Simulation summary

At the r2SCAN+D4 level, AuSe [C2/m] shows an E_f of -0.11 eV per atom. Experimentally, AuSe (C2/m) has a formation enthalpy of -7.9 kJ/mol (monoclinic, 298 K).
At the DD-r2SCANH with spin-orbit coupling level, trigonal O12Sr9Y2 [P-3m1] shows an offset of the lowest direct gap above the band gap computed with DD-r²SCANH of 0.16 eV.
According to r2SCAN meta-GGA, tetragonal La4O7S3Si2 [I41/amd] has a highest Γ-point phonon frequency without LO–TO splitting of 1012 cm-1, a differential Raman cross-section per unit volume of the most intense peak between 120 and 400 cm⁻¹ of 34.2 10⁻⁹ per cm and steradian, a fraction of the full spectrum's integrated Raman intensity due to the strongest line from 120 to 400 cm⁻¹ of 8 % and a combined scattering efficiency of all Raman peaks from 120 to 400 cm⁻¹ (longitudinal optical phonons omitted) of 240.1 10⁻⁹ per cm and steradian.
At the r2SCAN meta-GGA level, orthorhombic PdTiZr2 [Cmcm] shows a magnetic moment of 0.00 μB/atom.